At the HSE level, USnTe (uranium tin telluride) in P4/nmm, #129 shows a calculated bandgap of 0.00 eV.

According to r²SCAN+rVV10, Rb2TcBr5Cl in I4mm has an electron effective mass m* of 2.00 m_0.

At the r²SCAN level, FrK₄F₅ (francium potassium fluoride) in C2/m, #12 shows a V/N of 20.9 Å³ per atom.

According to r²SCAN, ScRhPtCu intermetallic in F-43m, #216 has an absorption cross section per unit volume of a small sphere in water from 400 to 700 nm of 16 μm²/μm³ and an absorption cross section per unit volume of a small sphere in water from 700 to 1350 nm of 4.1 μm²/μm³.